DFT results

Q: What does DFT (PBEsol) give for NiFe (R-3m) (remark: doubtful)?
A: The mean density of states in a window of roughly ±0.2 eV centred on EF is 0.852 states/eV per atom.

Task: estimate the DFT (PBE) result for a two-dimensional crystal of SrZrTe6 (No. 38) (1-layer).
Answer: mean density of states in a window of roughly ±0.2 eV centred on EF 0.340 states/eV per atom

Task: estimate the DFT (PBEsol) result for CuVOTe (100) (No. 129) (film 5.4 angstroms in thickness).
Answer: mean density of states in a window of roughly ±0.2 eV centred on EF 0.474 states/eV per atom, degree of spin polarisation around EF 40.11 % and largest single-site spin moment (m_max) 2.091 μ_B

Q: What does DFT (PBE) give for TiWSi4 (110) (No. 22) (film 4.0 angstroms in thickness)?
A: The mean density of states in a window of roughly ±0.2 eV centred on EF is 0.580 states/eV per atom.

Task: estimate the DFT (PBEsol) result for the (100) surface of Ni2Cu5 (C2/m) (8.2 Å film).
Answer: mean density of states in a window of roughly ±0.2 eV centred on EF 0.686 states/eV per atom

Task: estimate the DFT (PBEsol) result for Ti4VN5 (Immm).
Answer: mean density of states in a window of roughly ±0.2 eV centred on EF 0.499 states/eV per atom

Q: What does DFT (PBE) give for L12 Pt3Zn (111) (No. 221) (film 4.5 angstroms in thickness)?
A: The mean density of states in a window of roughly ±0.2 eV centred on EF is 1.046 states/eV per atom.

Task: estimate the DFT-LDA result for the (100) surface of rutile CrO2 (P42/mnm) (4.4 Å film).
Answer: mean density of states in a window of roughly ±0.2 eV centred on EF 0.370 states/eV per atom, degree of spin polarisation around EF 100 % and largest single-site spin moment (m_max) 2.178 μ_B

Task: estimate the WC result for Sr2AgO4 (I4/mmm) (remark: doubtful).
Answer: mean density of states in a window of roughly ±0.2 eV centred on EF 0.164 states/eV per atom

Task: estimate the DFT-LDA result for TiCoNi2Al2 (No. 38).
Answer: mean density of states in a window of roughly ±0.2 eV centred on EF 0.624 states/eV per atom

Task: estimate the DFT (PBEsol) result for Hf2Pd (No. 139).
Answer: mean density of states in a window of roughly ±0.2 eV centred on EF 0.594 states/eV per atom and avg. Fermi velocity vF 4.840 10⁵ m/s

Q: What does r2SCAN meta-GGA give for MoSi (001) (No. 198) (film 7.3 angstroms in thickness)?
A: The mean density of states in a window of roughly ±0.2 eV centred on EF is 0.678 states/eV per atom.

Q: What does DFT (PBE) give for the (11-20) surface of HfNbCN (R3m) (8.0 Å film)?
A: The mean density of states in a window of roughly ±0.2 eV centred on EF is 0.434 states/eV per atom.

Q: What does DFT-LDA give for the (0001) surface of Ni2In3 (P-3m1) (10.6 Å film)?
A: The mean density of states in a window of roughly ±0.2 eV centred on EF is 0.483 states/eV per atom.

Q: What does DFT (PBEsol) give for ZrWTe8 (No. 89)?
A: The mean density of states in a window of roughly ±0.2 eV centred on EF is 0.281 states/eV per atom.

Task: estimate the PBEsol+D3(BJ) result for the (110) surface of rock-salt SnAs (Fm-3m) (12.1 Å film) (remark: doubtful).
Answer: mean density of states in a window of roughly ±0.2 eV centred on EF 0.428 states/eV per atom

Q: What does DFT (PBE) give for TaCu (11-20) (No. 166) (film 7.0 angstroms in thickness)?
A: The mean density of states in a window of roughly ±0.2 eV centred on EF is 0.853 states/eV per atom.

Task: estimate the DFT (PBE) result for HfTi3N4 (No. 12).
Answer: mean density of states in a window of roughly ±0.2 eV centred on EF 0.422 states/eV per atom

Task: estimate the r2SCAN meta-GGA result for Si2CGe (11-20) (No. 160) (film 6.7 angstroms in thickness).
Answer: mean density of states in a window of roughly ±0.2 eV centred on EF 0.256 states/eV per atom

Q: What does DFT (PBEsol) give for the (10-10) surface of L11 NiCu (R-3m) (3.6 Å film)?
A: The mean density of states in a window of roughly ±0.2 eV centred on EF is 1.469 states/eV per atom.

Q: What does DFT (PBEsol) give for WC-type molybdenum mononitride (11-20) (No. 187) (film 7.2 angstroms in thickness)?
A: The mean density of states in a window of roughly ±0.2 eV centred on EF is 0.680 states/eV per atom.

Q: What does DFT-LDA give for the (11-20) surface of ZrTaC2 (R-3m) (6.4 Å film)?
A: The mean density of states in a window of roughly ±0.2 eV centred on EF is 0.446 states/eV per atom.

Task: estimate the vdW-DF2 result for Ge3Sn (No. 11).
Answer: mean density of states in a window of roughly ±0.2 eV centred on EF 0.117 states/eV per atom

Q: What does DFT (PBEsol) give for CoNiAl2 (110) (No. 123) (film 8.2 angstroms in thickness)?
A: The mean density of states in a window of roughly ±0.2 eV centred on EF is 0.566 states/eV per atom, the degree of spin polarisation around EF is 4.88 % and the largest single-site spin moment (m_max) is 0.220 μ_B.